First-principles data

DFT (LDA) run on half-Heusler ScAuSn [F-43m], +1.5% uniaxial strain along [001] (remark: doubtful: the gap is so narrow that the bands may be crossed or inverted) finished: calculated bandgap energy = 0.1 eV
DFT-PBEsol run on Fe-Ru-Ni compound Fe2RuNi2 [I4mm] finished: calculated bandgap energy = 0.0 eV
GFN1-xTB (tight binding) run on GeSi5N8 [R-3m], +2.4% biaxial strain in the (0001) plane finished: average volume per atom = 10 Å3/atom
SevenNet-0 (machine-learned potential) run on NaFe4BiO8 (sodium iron bismuth oxide) [R3m] (remark: not the ground state; without LO-TO splitting) finished: maximum zone-center phonon frequency (no LO-TO splitting) = 637 cm⁻¹
DFT-PBE run on CaCo2O4 (calcium cobalt oxide) [Pnma] (remark: doubtful: it includes the strain energy of another functional's geometry) finished: formation enthalpy = -1.5 eV/atom
PET-OMat-S (machine-learned potential) run on SrCu2O3 (strontium copper oxide) [Cmmm] finished: lowest optical phonon frequency at Γ (imaginary shown as negative) = 78.17 cm⁻¹
PET-OMat-S (machine-learned potential) run on SnReO5 (tin rhenium oxide) [Amm2] finished: highest Gamma-point phonon wavenumber of the calculated cell = 825.5 cm⁻¹
DFT-PBE run on KBiHf2O6 (potassium bismuth hafnium oxide) [C2/m] finished: a-axis length = 11.87 Å, cell length b = 5.756 Å, lattice parameter c = 5.934 Å, mass per unit volume = 6.259 g cm⁻³, mean nearest-neighbour distance = 2.102 Å, β angle of the conventional unit cell = 113.4 degrees
DFT-PBEsol run on In3ScO6 (indium scandium oxide) [R3] finished: average volume per atom = 12 Å3/atom
DFT-PBE run on CuZnO2 [P4/mmm] (remark: without LO-TO splitting) finished: maximum zone-center phonon frequency (no LO-TO splitting) = 433 cm⁻¹
HSEsol run on Ti3SiO8 [C2/m], +2% biaxial strain in the (001) plane finished: calculated direct band gap = 2.806 eV
optB88-vdW run on Y-Cd compound YCd [Pm-3m] finished: calculated bandgap energy = 0.0 eV